Calculated properties

According to PBEsol ΔSCF on r2SCAN geometries, Ga on Si's site next to Sb on Si's site in zinc-blende SiGe (F-43m) (an ordered alloy, charge 0, atom: Sb with 4 Ge at 2.61 to 2.62 Å, part of the defect) (remark: such values missed their lab check, which had only other elements; one k-point can split like atoms by about 0.3 eV) has a core-level Sb 3d binding-energy shift (relative to Sb on Si's site at charge +1) of -0.28 eV.

At the r2SCAN ΔSCF level, the H_{i}–Sb_{Si} center in Si (charge 0, atom: Sb with 4 Si at 2.56 to 2.88 Å, part of the defect) (remark: such values missed their lab check, which had only other elements; one k-point can split like atoms by about 0.3 eV) shows a core-level Sb 3d binding-energy shift (relative to Sb on Si's site at charge +1) of -0.88 eV, an initial-state part of the Sb 3d shift (relative to Sb on Si's site at charge +1) of -0.87 eV and a final-state (screening) part of the Sb 3d shift (relative to Sb on Si's site at charge +1) of -0.01 eV.

At the HSE06 ΔSCF on r2SCAN geometries level, a Sb_{Al} center in sapphire (Al2O3) (charge -2, atom: Sb with 3 O at 2.10 Å, part of the defect) (remark: such values missed their lab check, which had only other elements) shows a core-level Sb 3d binding-energy shift (relative to Sb on Al's site at charge +2) of -5.95 eV.

According to PBEsol ΔSCF on r2SCAN geometries, a Sb_{Ga} center in GaN (charge 0, atom: Sb with 4 N at 2.09 to 2.67 Å, part of the defect) (remark: such values missed their lab check, which had only other elements) has a core-level Sb 3d binding-energy shift (relative to Sb on Ga's site at charge +2) of -2.11 eV.